Calculated properties

[RPBE//rev-vdW-DF2] PF3-precovered Ir(111) (2.9 PF3 per nm²) with adsorbed CH2CH2OH, cell cross-section 1.03 nm^2 (remark: the same calculation in rev-vdW-DF2 missed its lab check on clean surfaces): formation energy (against CH4(g), H2O(g) and H2(g)) = 2.60 eV, change in adsorption energy from the clean surface (positive if weaker) = 0.19 eV
[r2SCAN with a full core hole] a-InZnO (In:Zn = 2:1), O atom (neighbours In at 2.15 Å (which has 6 O), In at 2.16 Å (5 O), In at 2.22 Å (6 O), Zn at 2.39 Å (5 O)), pristine, quenched model 5, 1 eV broadening, energies calibrated against the measured ZnO peak (remark: not checked against measurements; a learned potential made the glass): peak cross-section of the O K-edge absorption (1st of 3 peaks) = 1.05 Mb, peak cross-section of the O K-edge absorption (2nd of 3 peaks) = 0.71 Mb, peak cross-section of the O K-edge absorption (3rd of 3 peaks) = 0.43 Mb
[r2SCAN meta-GGA] IrSi [Pnma, orthorhombic], Au diffusing by the vacancy mechanism, Si sublattice, paired with V_Si, lattice parameters b < a < c: Bader charge of Au (in the lowest state) = -0.27 e, magnetic moment of Au (in the lowest state) = 0 μB, relaxation volume (in the lowest state) = 3.1 Å³, shortest Au-Si distance (in the lowest state) = 2.59 Å, shortest Au-Ir distance (in the lowest state) = 2.63 Å
[r2SCAN+rVV10//rev-vdW-DF2] the reaction SiClOCH3* → SiOCH3* + Cl* on Si-terminated HfSi(210) (axes b < c < a) (remark: not checked against measurements): reaction energy (each species adsorbed separately) = -0.22 eV